- clean (100) surface of MgO, O atom (bonded to Mo, and to Mg of the surface; O-Mo 1.72 Å, O-surface Mg 2.13 Å) of intact adsorbed MoO2Cl2, surface coverage 0.71 nm⁻²: HSE06 ΔSCF on r2SCAN+rVV10 geometries (remark: not checked against measurements; a bond of the surface opens; less sure, as electrons probably drifted into a level that the hole pulls down) O 1s binding energy shift relative to O bonded to Mo in gas-phase MoO2Cl2 -3.07 eV
- zinc-blende ZnSe (F-43m), Be on Zn's site, neutral, 1e20 defects/cm³: r2SCAN + T-matrix and Boltzmann transport (remark: this method missed its lab check; a lower structure may have been missed; this charge state may not be the stable one) lattice thermal conductivity κ_L at 300 K in the mass-only approximation for defect scattering 16.2 W/mK, phonon thermal conductivity at 300 K with defect-induced force-constant changes but no mass difference 16.7 W/mK
- a-InGaZnO4 at a low density of 4.75 g/cm³, O atom (bonded to 2 In and 1 Ga; 2.95 Å from the defect) at interstitial H (charge -1; as a hydroxyl; nearest metals Zn at 2.4 Å, In at 2.7 Å, In at 2.8 Å, Zn at 2.9 Å and In at 2.9 Å): DFT-r2SCAN (remark: not checked against measurements; a learned potential made the glass; metals trap two of the electrons, and in HSE06 such forms are almost never as stable as charge +1; includes a lasting rearrangement of the glass; without the cell's charged background, about 0.2 eV higher per unit of positive charge; with the core hole its sign may differ) initial-state O 1s binding energy relative to the average for oxygen in the defect-free film -0.13 eV, defect-induced initial-state shift in the O 1s binding energy of the same atom 0.12 eV
- bare TiN(100) slab, reaction IiPr → C9H15N2* + H* (by C-H scission, on the surface's metal atoms; IiPr = 1,3-diisopropylimidazol-2-ylidene), slab cell with a surface area of 1.16 nm²: rev-vdW-DF2//r2SCAN+rVV10 (remark: r2SCAN+rVV10 missed its lab check on barriers; crowded by its periodic images) activation barrier relative to the adsorbed state 1.69 eV
- SiO2 on Si(001), Si dangling bond (backed by three Si, a model of the Pb1 centre) near the interface, 0.6 Å into the Si from interface 2, total charge 0, reaction: Si-H + HF → Si-F + H2: HSE06 + transition-state theory with a kT/h prefactor (remark: one path at one site in one model; the products have a lower arrangement; not checked against measurements) log10(k_rev/s⁻¹) with zero-point energy correction at 125 °C -12.0, log10(k_rev/s⁻¹) with zero-point energy correction at 400 °C -1.6
- the gas-phase dissociative electron attachment e⁻ + InBr3 → InBr2 + Br⁻: CCSD(T)//ωB97X-D3(BJ) (remark: not checked against measurements) thermochemical reaction threshold ΔE(0 K) -0.11 eV
- Nb5B6 (Cmmm), r2SCAN structure, axes a < c < b: r2SCAN + Boltzmann transport with a constant relaxation time (remark: this method missed its lab check on Hall coefficients for a constant mean free path) ordinary R_H (B ∥ a, B → 0, 295 K) -6.17 ×10⁻¹⁰ m³/C, normal Hall coefficient at 295 K (low field along b, negative for n-type conduction) -2.52 ×10⁻¹⁰ m³/C, ordinary weak-field Hall coefficient at 295 K with the field along the c axis (negative for electron-like carriers) -1.08 ×10⁻¹⁰ m³/C, directionally averaged low-field Hall coefficient R_0 at T = 295 K -3.26 ×10⁻¹⁰ m³/C
- moly disilicide (I4/mmm, no. 139), Mo-site Ag (Ag_{Mo}): RPBE on r2SCAN geometries (remark: not checked against measurements; may not be converged with the cell's size) dissolution energy of Ag with elemental bulk Ag and Mo as reference states 4.05 eV
- an isolated pair of neutral Sc and W atoms, lowest electronic state found, relative to the separate atoms: scalar-relativistic r2SCAN (remark: not checked against measurements; lacks spin-orbit coupling, which matters here) interatomic potential at 1.6 Å 4.298 eV, interatomic potential at 1.8 Å -0.373 eV, interatomic potential at 2 Å -1.759 eV
- amorphous oxide with a metal composition of In:Ga:Zn = 1:3:6, O atom (bonded to 1 In, 1 Ga and 2 Zn at 1.83 to 2.47 Å), defect-free, melt-quenched sample 1: r2SCAN with semicore states (remark: such values missed their lab check; a learned potential made the glass) ¹⁷O quadrupolar coupling constant C_Q 2.92 MHz
- elemental silicon, As on a lattice site paired with C at an interstitial site (As_{Si}–C_{i}), charge 0, spin 1/2, about Cs symmetry, nucleus: Si with 4 Si at 2.35 to 2.36 Å, 5.38 Å from the atom with the most spin, mean of 2 alike: r2SCAN on HSE06 geometries (remark: sensitive to the k-mesh; the isotropic part lacks core polarization) ²⁹Si a_iso -10.1 MHz, ²⁹Si dipolar hyperfine coupling T (A∥ = a_iso + 2T) -1.25 MHz
- HF2⁻ pathway for Si–O cleavage of the SiO_xN_y model cluster Si(NH2)(OH)2-OSiH3 in water, with 3 extra explicit water molecules and 1 M etchant, via an associative route: r2SCAN-D4/SMD//B3LYP-D4 (remark: this method missed its lab check) G(product complex) − G(separated reactants) at 25 °C -25.1 kJ/mol